Calculated properties

| formula | space group | case | method | softest optical mode frequency at q = 0 (negative if unstable) [1/cm] |
|---|---|---|---|---|
| hexagonal Zn3Rh2La | P6/mmm | uniaxial strain ε = +2% along [1-100] | r2SCAN | 84.47 |